Computed values

| Compound | Space group | Case | Functional | Result |
|---|---|---|---|---|
| Mg3Zr4 | P63/m | (0001) surface, 12.4 Å film | HSE06 | electron work function 4.0 eV |
| zirconium iron copper phosphide Zr₃Fe₂Cu₂P₄ | P3̄m1, no. 164 | Hf_Zr (next to 6 Cu and 6 P), on 1 of 9 sublattice sites | r2SCAN | a-axis lattice constant 3.726 Å; lattice parameter c 13.35 Å; average bond length at the dopant site (12 nearest neighbors) 2.825 Å; ΔV_atom/V_atom -0.282 % |
| Ti4NbNi3Ge4 | Pm | - | vdW-DF-cx | N(E) within ~0.4 eV of EF 0.724 states/eV per atom |
| U2Co2Sn | P4/mbm | (100) surface, 3.6 Å film | PBEsol | N(E) within ~0.2 eV of EF 2.425 states/eV per atom; spin polarization P close to the Fermi level 62.19 %; maximum site-projected spin moment 2.167 μ_B |
| lanthanum silver antimonide La₅Ag₂Sb | I4/mcm, no. 140 | - | r2SCAN | N(E) within ~0.4 eV of EF 1.194 states/eV per atom |
| Ca-Mg-Zn compound CaMg₂Zn₉ | C2/m, no. 12 | - | HSE06 | calculated E_gap 0.0 eV |
| beryllium zinc telluride BeZnTe₂ | Cm, no. 8 | (010) surface, film 8.2 angstroms in thickness | PBEsol+D3(BJ) | electron affinity χ 3.0 eV |
| Ca-La-Y compound CaLa₉Y₂ | P4/mmm, no. 123 | V_La⁰ (site 1 of 4), supercell of 24 atoms | PBEsol | N(E) within ~0.4 eV of EF 1.490 states/eV per atom |
| silver copper aluminum sulfide AgCuAl₂S₄ | I4̄2m, no. 121 | - | r2SCAN+D3(BJ)-ATM | hole effective mass (harmonic mean over directions) 0.704 m_e |
| MnS2 | P63mc | sheet, 1 layer | r2SCAN+rVV10 | energy of cleavage 0.3 J/m2 |
| Zr-Ni-Cu-Al compound ZrNiCuAl | F4̄3m, no. 216 | (110) surface, film 4.3 angstroms in thickness | r2SCAN | surface energy per unit area 1.8 J/m2 |
| copper zinc tin sulfide (Cu₂ZnSnS₄) | I4̄, no. 82 | Ca_Sn, on 1 of 4 sublattice sites | r2SCAN | a-axis lattice constant 5.417 Å; lattice parameter c 10.96 Å; average bond length at the dopant site (4 nearest neighbors) 2.646 Å; ΔV_atom/V_atom 1.384 % |